DFT results

When the reaction Al(CH3CH(CH2)CH3)3Cl* + NiCl* → Al(CH3CH(CH2)CH3)2Cl* + Ni(CH3CH(CH2)CH3)Cl* on Al-terminated NiAl(100) is calculated with RPBE//rev-vdW-DF2 (remark: this method puts whole depositions too far uphill), the reaction energy with each species adsorbed separately is -0.63 eV.